Calculated properties

HSE gives a Ga vacancy near the SiO2 interface on both polar faces of Al0.25Ga0.75N (5.8 Å into the Al0.25Ga0.75N from interface 1, the metal face, (0001), of Al0.25Ga0.75N against SiO2, site bonded to 4 N) (remark: one site in one model; a broken-symmetry spin state; this method missed its lab check) an ET,vert(0→-1) − EV(Al0.25Ga0.75N) of 1.71 eV, a relaxation energy after the vertical transition from charge 0 to -1 of 0.65 eV, an ET,vert(-1→0) − EV(Al0.25Ga0.75N) of 0.39 eV, a relaxation energy after the vertical transition from charge -1 to 0 of 0.68 eV and a mass-weighted structural difference between the equilibrium geometries in charge states 0 and -1 of 2.3 amu^½ Å.
HSE predicts that a Ga vacancy near the Si3N4 interface on both polar faces of Al0.25Ga0.75N (3.2 Å into the Al0.25Ga0.75N from interface 1, the metal face, (0001), of Al0.25Ga0.75N against Si3N4, site bonded to 4 N) (remark: one site in one model; the defect moves or rebonds away from this site; this method missed its lab check) has an ET,vert(+4→+3) − EV(Al0.25Ga0.75N) of 0.91 eV, a relaxation energy after the vertical transition from charge +4 to +3 of 0.75 eV and a mass-weighted structural difference between the equilibrium geometries in charge states +4 and +3 of 1.9 amu^½ Å.